DFT results

| Compound | Space group | Case | Functional | Ionisation energy [eV] |
|---|---|---|---|---|
| post-perovskite magnesium metagermanate | - | (110) surface, 5.4 Å film | HISS+SOC | 7.80 |
| monoclinic MgTl2Cl4 | C2/m | (110) surface, 10.8 Å film | vdW-DF-C09 | 6.02 |
| TlI3 | Pnma | (001) surface, 19.1 Å film | optPBE-vdW | 6.33 |
| tetragonal SrTe2 | I4/mcm | (100) surface, 6.9 Å film | mBEEF | 5.65 |